PtZnGa₈, thin (010)-oriented layer, slab thickness of about 12 Å, indexed in the ordered cell, Ga atoms nearest the surface replaced with Si; PBE; workfunction 4.51 eV
Mo2Ga5 [P4/mbm], (100) surface, 4.6 Å film; PBE; workfunction 4.24 eV
C49 TiSi2 [Cmcm], (001) surface, 3.6 Å film; LDA; workfunction 4.51 eV [experimental value: TiSi2 (Fddd): work function = 4 eV]
rutile VO₂(100), 6.8 Å thick; PBEsol; workfunction 5.67 eV [experimental value: VO2 (P21/c): work function = 4.81 eV]
ZrTiC2 [P4/mmm], (110) surface, 9.1 Å film; r2SCAN; workfunction 4.05 eV
TaReSi₄(100) [C2/m], 11.9 Å thick; WC; workfunction 5.01 eV
IrCo₂Ni, thin (100)-oriented layer, ~10 Å thick ({100} of the parent tetragonal lattice), outermost Co replaced by Al; PBE; workfunction 4.58 eV
rutile HfO₂(110), 3.5 Å thick; revPBE; workfunction 5.68 eV [experimental value: HfO2 (phase not stated): work function = 2.82 eV (apparent (Richardson) work function, above 1500 K, thermionic emission)]